First-principles data

Compound & Case & Method & d(Si–C) of the forming bond [angstrom] & MBO(Si···C) for the bond being formed \\
\hline
Ga(CH$_{3}$)$_{3}$ + SiCl$_{4}$ → Ga(CH$_{3}$)$_{2}$Cl + SiCl$_{3}$CH$_{3}$ ligand-exchange transition state in the gas phase & reaction path with spin multiplicity 1 & ωB97X-D3(BJ) & 2.33 & 0.56 \\